Calculated properties

Within HSE, LaAl2In3Te6 [Cm] (remark: doubtful: it includes the strain energy of another functional's geometry) is found to have an enthalpy of mixing ΔH_mix from the R3m end members LaInTe2 and AlInTe2 of 48.54 meV/atom.